Task: estimate the DFT-HSE06 result for Ca₁₂MoO₃₂V₇ (P1).
Answer: computed least direct gap 2.15 eV

Task: estimate the DFT-r2SCAN result for a (100)-oriented O₈P₂Pb₃ surface (C2/c).
Answer: semilocal electron affinity 1.89 eV and semilocal ionisation energy 5.71 eV

Q: What does r2SCAN, for its lowest face give for ErMgNi (Cmcm)?
A: The surface energy is 0.84 J/m² and the work function is 3.54 eV.

Q: What does DFT-r2SCAN give for orthorhombic CoLa₂O₄?
A: The elongation of the equilibrium shape is 1.09, the flatness of the equilibrium shape is 1.06, the share of the equilibrium shape on its main form of face is 32 %, the mean surface energy of the equilibrium shape is 1.02 J/m², the formation energy of a 5 nm particle is -2.834 eV per atom and the sphericity of the equilibrium shape is 0.95.

Q: What does r2SCAN+rVV10 give for PrPtBi (F-43m)?
A: The shear modulus is 42 GPa and the Young's modulus is 109 GPa.

Q: What does DFT-r2SCAN give for a (010)-oriented beta-Li₃O₄P surface?
A: The semilocal electron affinity is -0.28 eV and the semilocal ionisation energy is 6.53 eV.

Task: estimate the DFT-r2SCAN result for Sr6La2Bi3Sb3 (C2).
Answer: net magnetic moment 0.00 μB/atom

Task: estimate the DFT-HSE06 result for O₉Pb₃Ti₂Zr (Pmm2).
Answer: volume 13.8 Å³/atom

Q: What does DFT-HSE06 give for O₆₄Sc₁₅Ta₁₆Y (C2)?
A: The computed band gap is 5.85 eV.

Task: estimate the DFT-r2SCAN result for a (001)-oriented GeY₂ surface (Pnma).
Answer: surface energy 1.07 J/m2

Q: What does DFT-r2SCAN give for BPt₆₄ (Fm-3m) (spin-restricted)?
A: The volume is 15.2 Å³/atom.

Task: estimate the DFT-r2SCAN result for C₃Hf₂Ti (P-3m1).
Answer: formation energy -1.01 eV/atom